| crystal | space group | functional | result | experiment |
|---|---|---|---|---|
| Mn2Ge3O8 | P4332 | r2SCAN+U | largest atomic moment 4.06 μB; magnetisation 0.00 T; lead of parallel spins over the best other order -27 meV per magnetic atom | - |
| 10H-carborundum | P3m1 | HSE06 hybrid DFT | calculated least direct gap 4.12 eV | SiC (cubic, F-43m): smallest direct gap 6.0 eV (300 K) |
| 2H-CuYO2 | P63/mmc | HSE06 hybrid DFT | calculated band gap 4.0 eV | CuYO2 (phase not stated): optical gap 3.5 eV |
| Be2GeSiAs4 | I-4 | r2SCAN meta-GGA | shear modulus 61 GPa; Young's modulus 146 GPa | - |